First-principles data

Compound & Symmetry & System & Theory & Result \\
\hline
La$_{2}$PdPt$_{4}$Al$_{3}$ & P-4m2 & - & r2SCAN & calculated band gap with spin-orbit coupling 0.00 eV \\
C$_{18}$H$_{26}$Lu$_{2}$N$_{2}$O$_{20}$ & P-1 & - & r²SCAN+rVV10 & electrons per atom (filled shells, N 2p) 3.6; band centre from the valence band top (filled shells, N 2p) -3.52 eV; electrons per atom (filled shells, H 1s) 0.5; band centre from the valence band top (filled shells, H 1s) -5.72 eV; electrons per atom (filled shells, Lu 5d) 1.1; band centre from the valence band top (filled shells, Lu 5d) -3.40 eV \\
MnCo & R-3m & - & r2SCAN & formation energy 0.08 eV/atom \\
Ba$_{2}$NiAsN & P4/mmm & - & r2SCAN & wavelength (dip in reflectance) 410 nm; reflectance (dip in reflectance) 27 % \\
Ti$_{2}$PdC & Cmcm & - & r2SCAN & states at the Fermi level 0.71 per eV per atom \\
RbTl2InCl4 & P2/m & - & HSE06 & calculated least direct gap 2.78 eV; calculated band gap with spin-orbit coupling 2.63 eV; calculated least direct gap with spin-orbit coupling 2.63 eV \\
Zr$_{5}$Bi$_{3}$N & P6$_{3}$/mcm & - & r2SCAN & reflectance (450 nm) 48 %; reflectance (550 nm) 50 %; reflectance (633 nm) 53 %; reflectance (650 nm) 53 % \\
Ag$_{3}$AuIn$_{3}$O$_{8}$ & P-1 & - & r2SCAN & elastic constant (C44) 5.7 GPa; elastic constant (C55) 7.1 GPa; elastic constant (C66) 50.1 GPa; elastic constant (C14) 1.6 GPa; elastic constant (C15) -6.5 GPa; elastic constant (C16) -0.3 GPa \\
Na2U2O5F2 & I4/mmm & - & r²SCAN+U & electron mass (in the ab plane) 6.1 m_e \\
Tl5Pb3Cl12 & P-62m & - & r²SCAN+rVV10 & nearest neighbours (Pb–Cl) 2.85 Å; nearest neighbours (Tl–Cl) 3.02 Å \\
Bi$_{2}$MnCrO$_{6}$ & P1 & - & r²SCAN+U & elastic constant (C11) 250 GPa; elastic constant (C12) 89.5 GPa; elastic constant (C13) 93.0 GPa; elastic constant (C22) 220 GPa; elastic constant (C23) 69.3 GPa; elastic constant (C33) 148 GPa \\
BaBiO(BO$_{3}$) & C2/m & - & r2SCAN & calculated least direct gap 3.78 eV; calculated band gap with spin-orbit coupling 3.31 eV \\
Ru3IrO8 & Immm & 193Ir Mössbauer spectrum & r2SCAN & isomer shift against Ir metal (Ir) -0.70 mm/s \\
Ti$_{4}$ZnAl$_{4}$ & I4/mmm & - & r2SCAN & plasma frequency 2.91 eV; rms Fermi velocity 2.72 ×10⁵ m/s; resistivity times mean free path 17.0 ×10⁻¹⁶ Ω m²; lowest plasma frequency 2.26 eV; highest plasma frequency 3.89 eV; resistivity times mean free path along best axis 10.1 ×10⁻¹⁶ Ω m² \\
FeCoIrZn & F-43m & - & r2SCAN & colour CIELAB (L*) 84; colour CIELAB (a*) -5; colour CIELAB (b*) 4; colour CIELAB (C*) 7 \\
Er$_{4}$Pt$_{9}$Al$_{24}$ & P-1 & - & r2SCAN & electrons per atom (filled shells, Er 5d) 2.4; band centre from the Fermi level (filled shells, Er 5d) -2.63 eV; electrons per atom (filled shells, Pt 5d) 9.0; band centre from the Fermi level (filled shells, Pt 5d) -4.63 eV; electrons per atom (filled shells, Al 3p) 2.2; band centre from the Fermi level (filled shells, Al 3p) -3.86 eV \\